DFT results

| formula | functional | shortest adsorbate-to-substrate Sc–Al bond distance [Å] | shortest adsorbate-to-substrate H–Al bond distance [Å] | shortest adsorbate-to-substrate H–Sc bond distance [Å] | shortest adsorbate-to-substrate I–Sc bond distance [Å] | intramolecular Sc–H bond length of the adsorbed species [Å] | intramolecular Sc–I bond length of the adsorbed species [Å] |
|---|---|---|---|---|---|---|---|
| adsorbed ScHI2 on Al/Sc-terminated Al3Sc(111) | rev-vdW-DF2 | 2.75 | 1.90 | 2.13 | 2.99 | 2.05 | 2.82 |